{"compound": "inverse spinel MgGa2O4", "space_group": "Imma", "system": "neutral Ga-on-Mg antisite, 28-atom cell", "method": "DFT-r2SCAN", "average outward displacement of the defect's nearest neighbors [Å]": -0.055, "maximum host-atom displacement [Å]": 0.063}
{"compound": "(0001)-oriented hcp lead surface", "system": "11.9 Å thick", "method": "PET-OMat-S (machine-learned potential)", "surface energy γ [J/m2]": 0.2, "experiment": "Pb (Fm-3m): mean surface energy 0.61 J/m²"}
{"compound": "Zr₄PtZn intermetallic", "system": "(100)-oriented film, ~11 Å thick ({001} of the parent tetragonal lattice)", "method": "DFT-PBEsol", "unit cell dimension a [Å]": 3.311, "b-axis lattice constant [Å]": 6.522, "mean nearest-neighbour (NN) spacing [Å]": 2.776, "thickness between the outermost atoms [Å]": 8.953}
{"compound": "rhombohedral Ga₅P₂As₃", "space_group": "R3m", "system": "C_P defect (site 2 of 2), 1 in every 8 substituted", "method": "r2SCAN+D4+SOC", "remark": "doubtful: it includes the strain energy of another functional's geometry", "ΔE_sub [eV]": 3.0}
{"compound": "monoclinic cesium hydrogen sulfate", "system": "Rb_Cs defect, 1 in every 4 substituted", "method": "mBJ", "calculated maximum bandgap in the neighbourhood of the Fermi energy [eV]": 8.907, "calculated highest occupied to lowest unoccupied eigenvalue gap [eV]": 8.907}
{"compound": "3R-molybdenum disulfide", "system": "isolated sheet, 2 monolayers", "method": "r2SCAN+rVV10", "cleavage energy [J/m2]": 0.4}
{"compound": "(100)-oriented beta-NaFeO2-type zinc germanium nitride surface", "system": "13.6 Å thick", "method": "revPBE+D3(BJ)", "remark": "doubtful: it includes the strain energy of another functional's geometry", "surface energy γ [J/m2]": 2.2}
{"compound": "rhombohedral Sn₂GeSi", "space_group": "R3m", "system": "Sb_Ge defect, 25% Sb substitution", "method": "DFT-r2SCAN", "unit cell dimension a [Å]": 4.373, "length of lattice vector c [Å]": 21.18, "avg. dopant–NN distance (4 neighbors) [Å]": 2.777, "relative change in volume per atom [%]": 4.002}
{"compound": "BP", "space_group": "P63/mmc", "system": "sheet, 3 layers", "method": "r2SCAN+rVV10", "cleavage energy [J/m2]": 0.3}
{"compound": "orthorhombic VW intermetallic", "space_group": "Cmmm", "system": "(010) surface plane, 6.6 Å thick", "method": "DFT-PBE", "vacuum work function [eV]": 4.8}
{"compound": "rhombohedral Ga₂CS", "space_group": "R3m", "system": "Vac_Ga× defect (3-fold site), 28 atoms/cell", "method": "DFT-PBEsol", "average outward displacement of the defect's nearest neighbors [Å]": 0.303, "maximum host-atom displacement [Å]": 0.303}
{"compound": "monoclinic AlInGa₂As₄ (aluminum indium gallium arsenide)", "space_group": "Pm", "method": "DFT-PBEsol", "volume [Å³ per atom]": 24}
{"compound": "(112̄0)-oriented rhombohedral Ga₂In₃P₂As₃ surface", "space_group": "R3m", "system": "6.2 Å thick", "method": "DFT-r2SCAN", "mean nearest-neighbour (NN) spacing [Å]": 2.476, "z_max − z_min of the slab's atomic positions [Å]": 4.890, "shortest nearest-neighbor distance [Å]": 2.312}
{"compound": "trigonal PtPdNi₂Si₂ (platinum palladium nickel silicide)", "space_group": "P3m1", "method": "DFT-PBEsol", "remark": "doubtful: it includes the strain energy of another functional's geometry", "ΔEf [eV per atom]": -0.5}
{"compound": "(100)-oriented tetragonal niobium arsenide surface", "space_group": "I4₁md", "system": "3.4 Å thick", "method": "DFT-PBEsol", "mean nearest-neighbour (NN) spacing [Å]": 2.502, "z_max − z_min of the slab's atomic positions [Å]": 4.926, "shortest nearest-neighbor distance [Å]": 2.463}
{"compound": "B6P", "space_group": "R-3m", "system": "neutral P vacancy, 28-atom cell, P-rich", "method": "DFT-PBEsol", "formation energy [eV]": 6.6}